- bare Ru(0001) surface, surface Ru atom (bonded to 9 Ru, and to 2 C of the adsorbate; 0.2 Å above the adsorbate-free surface's top heavy atom) beside intact adsorbed CoCp(CO)2, coverage 0.99 × 10¹⁴ cm⁻²: PBEsol ΔSCF on r2SCAN+rVV10 geometries (remark: its lab check passed, but had no case like this; at best metastable, as a reacted form is lower) core-level Ru 3d5/2 binding energy (from the Fermi level, calibrated to one measured line) 279.75 eV, core-level Ru 3d5/2 binding-energy shift (relative to the substrate's own line) -0.24 eV